Q: What does PBE0 give for ordered Ge0.625Si0.375 (space group P3m1, No. 156) (under an applied pressure of 1 GPa)?
A: The computed min. direct gap is 1.633 eV.